{"formula": "orthorhombic cesium gold chloride (Cs₃Au₂Cl)", "sg": "#71", "xc": "r2SCAN meta-GGA", "wavenumber of the lowest-lying optical phonon at the Brillouin zone centre (negative if imaginary) [1/cm]": 23.93}